Simulation summary

DFT (r2SCAN) run on Er3CuGeS7 in P63 (remark: signs depend on the cell's orientation) finished: piezoelectric stress coefficient (e14) = 0.09 C/m², piezoelectric stress coefficient (e15) = 0.29 C/m², piezoelectric stress coefficient (e31) = 0.25 C/m², piezoelectric stress coefficient (e33) = -1.57 C/m²
DFT (r2SCAN) run on NaYMgWO6 in No. 4 (remark: signs depend on the cell's orientation) finished: piezoelectric stress coefficient (e14) = -0.01 C/m², piezoelectric stress coefficient (e16) = 0.38 C/m², piezoelectric stress coefficient (e21) = 0.61 C/m², piezoelectric stress coefficient (e22) = 0.44 C/m², piezoelectric stress coefficient (e23) = 0.43 C/m², piezoelectric stress coefficient (e25) = -0.16 C/m²
r2SCAN+rVV10 and r2SCAN run on C3H5NO2SZn in No. 19 (remark: signs depend on the cell's orientation) finished: piezoelectric stress coefficient (e14) = 0.14 C/m², piezoelectric stress coefficient (e25) = -0.01 C/m², piezoelectric stress coefficient (e36) = -0.11 C/m²
r2SCAN and HSE06 run on MgZn2IrO6 in No. 146 (remark: signs depend on the cell's orientation) finished: piezoelectric stress coefficient (e11) = -0.67 C/m², piezoelectric stress coefficient (e14) = 0.03 C/m², piezoelectric stress coefficient (e15) = 0.16 C/m², piezoelectric stress coefficient (e22) = -0.37 C/m², piezoelectric stress coefficient (e31) = 0.42 C/m², piezoelectric stress coefficient (e33) = -0.70 C/m²
DFT (r2SCAN) run on SrAl2O4 in No. 5 (remark: signs depend on the cell's orientation) finished: piezoelectric stress coefficient (e14) = -0.01 C/m², piezoelectric stress coefficient (e16) = -0.60 C/m², piezoelectric stress coefficient (e21) = -0.28 C/m², piezoelectric stress coefficient (e22) = -0.94 C/m², piezoelectric stress coefficient (e23) = -0.01 C/m², piezoelectric stress coefficient (e25) = -0.12 C/m²
r2SCAN+rVV10 and r2SCAN run on BaAg2SiTe2Se2 in No. 5 (remark: signs depend on the cell's orientation) finished: piezoelectric stress coefficient (e34) = -0.04 C/m², piezoelectric stress coefficient (e36) = -0.30 C/m²
r2SCAN+rVV10 and r2SCAN run on YAlSe3 in Pm (remark: signs depend on the cell's orientation) finished: piezoelectric stress coefficient (e11) = 0.02 C/m², piezoelectric stress coefficient (e12) = -0.59 C/m², piezoelectric stress coefficient (e13) = -0.44 C/m², piezoelectric stress coefficient (e15) = -0.24 C/m², piezoelectric stress coefficient (e24) = -0.01 C/m², piezoelectric stress coefficient (e26) = 0.01 C/m²
r2SCAN+rVV10 and r2SCAN run on Y4AgBiS8 in R3m (remark: signs depend on the cell's orientation) finished: piezoelectric stress coefficient (e15) = 0.05 C/m², piezoelectric stress coefficient (e22) = 0.04 C/m², piezoelectric stress coefficient (e31) = 0.12 C/m², piezoelectric stress coefficient (e33) = 0.37 C/m²
r2SCAN+rVV10 and r2SCAN run on AgCuAl2Te4 in No. 121 (remark: signs depend on the cell's orientation) finished: piezoelectric stress coefficient (e14) = 0.02 C/m², piezoelectric stress coefficient (e36) = -0.01 C/m²
DFT (r2SCAN) run on Ba3GeO5 in No. 215 (remark: signs depend on the cell's orientation) finished: piezoelectric stress coefficient (e14) = 0.94 C/m²
r2SCAN+U and HSE06 run on FeTiO3 in No. 1 (remark: signs depend on the cell's orientation) finished: piezoelectric stress coefficient (e31) = -0.05 C/m², piezoelectric stress coefficient (e32) = 0.06 C/m², piezoelectric stress coefficient (e33) = -0.05 C/m², piezoelectric stress coefficient (e34) = 0.12 C/m², piezoelectric stress coefficient (e35) = 0.17 C/m², piezoelectric stress coefficient (e36) = 0.10 C/m²
r2SCAN+U and HSE06 run on MgV4O10 in No. 38 (remark: signs depend on the cell's orientation) finished: piezoelectric stress coefficient (e15) = 0.29 C/m², piezoelectric stress coefficient (e24) = -0.19 C/m², piezoelectric stress coefficient (e31) = 0.00 C/m², piezoelectric stress coefficient (e32) = -0.07 C/m², piezoelectric stress coefficient (e33) = 0.02 C/m²
DFT (r2SCAN) run on Y2MgS4 in No. 36 (remark: signs depend on the cell's orientation) finished: piezoelectric stress coefficient (e15) = -0.02 C/m², piezoelectric stress coefficient (e24) = 0.02 C/m², piezoelectric stress coefficient (e31) = -0.35 C/m², piezoelectric stress coefficient (e32) = -0.02 C/m², piezoelectric stress coefficient (e33) = -0.12 C/m²
DFT (r2SCAN) run on CaGa2O4 in No. 33 (remark: signs depend on the cell's orientation) finished: piezoelectric stress coefficient (e15) = 0.55 C/m², piezoelectric stress coefficient (e24) = 0.21 C/m², piezoelectric stress coefficient (e31) = 0.06 C/m², piezoelectric stress coefficient (e32) = 0.17 C/m², piezoelectric stress coefficient (e33) = 0.75 C/m²
r2SCAN+U and HSE06 run on SrFeRuO6 in No. 149 (remark: signs depend on the cell's orientation) finished: piezoelectric stress coefficient (e14) = -0.13 C/m², piezoelectric stress coefficient (e22) = 0.10 C/m²
DFT (r2SCAN) run on Mg3ZnO4 in No. 8 (remark: signs depend on the cell's orientation) finished: piezoelectric stress coefficient (e31) = -0.87 C/m², piezoelectric stress coefficient (e32) = 0.34 C/m², piezoelectric stress coefficient (e33) = 0.36 C/m², piezoelectric stress coefficient (e35) = -0.30 C/m²
DFT (r2SCAN) run on Y4O(NO3)(OH)9 in No. 4 (remark: signs depend on the cell's orientation) finished: piezoelectric stress coefficient (e34) = -0.05 C/m², piezoelectric stress coefficient (e36) = 0.01 C/m²
DFT (r2SCAN) run on SrGaSbO in No. 186 (remark: signs depend on the cell's orientation) finished: piezoelectric stress coefficient (e15) = 0.41 C/m², piezoelectric stress coefficient (e31) = 0.11 C/m², piezoelectric stress coefficient (e33) = 0.27 C/m²
DFT (r2SCAN) run on Ca2TaN3 in No. 36 (remark: signs depend on the cell's orientation) finished: piezoelectric stress coefficient (e15) = 0.17 C/m², piezoelectric stress coefficient (e24) = 0.08 C/m², piezoelectric stress coefficient (e31) = 0.34 C/m², piezoelectric stress coefficient (e32) = 0.41 C/m², piezoelectric stress coefficient (e33) = -1.65 C/m²
r2SCAN+rVV10 and PBEsol+U run on FeIn2TeSe3 in No. 1 (remark: signs depend on the cell's orientation) finished: piezoelectric stress coefficient (e21) = 0.01 C/m², piezoelectric stress coefficient (e22) = 0.00 C/m², piezoelectric stress coefficient (e23) = 0.02 C/m², piezoelectric stress coefficient (e24) = 0.08 C/m², piezoelectric stress coefficient (e25) = 0.08 C/m², piezoelectric stress coefficient (e26) = -0.01 C/m²
DFT (r2SCAN) run on LiGaO2 in Pna21 (remark: signs depend on the cell's orientation) finished: piezoelectric stress coefficient (e15) = 0.34 C/m², piezoelectric stress coefficient (e24) = 0.31 C/m², piezoelectric stress coefficient (e31) = 0.41 C/m², piezoelectric stress coefficient (e32) = 0.47 C/m², piezoelectric stress coefficient (e33) = -1.03 C/m²
DFT (r2SCAN) run on Ag2CdZn3Ga2S8 in No. 1 (remark: signs depend on the cell's orientation) finished: piezoelectric stress coefficient (e21) = -0.01 C/m², piezoelectric stress coefficient (e22) = 0.04 C/m², piezoelectric stress coefficient (e23) = -0.09 C/m², piezoelectric stress coefficient (e24) = 0.01 C/m², piezoelectric stress coefficient (e25) = 0.00 C/m², piezoelectric stress coefficient (e26) = -0.14 C/m²
r2SCAN+U and HSE06 run on Ni2VO3(PO4) in Cm (remark: signs depend on the cell's orientation) finished: piezoelectric stress coefficient (e11) = 1.31 C/m², piezoelectric stress coefficient (e12) = -0.12 C/m², piezoelectric stress coefficient (e13) = -0.04 C/m², piezoelectric stress coefficient (e15) = -0.40 C/m², piezoelectric stress coefficient (e24) = -0.19 C/m², piezoelectric stress coefficient (e26) = -0.05 C/m²
DFT (r2SCAN) run on ZnTiSiO5 in No. 9 (remark: signs depend on the cell's orientation) finished: piezoelectric stress coefficient (e31) = -0.77 C/m², piezoelectric stress coefficient (e32) = -0.71 C/m², piezoelectric stress coefficient (e33) = -1.75 C/m², piezoelectric stress coefficient (e35) = 0.83 C/m²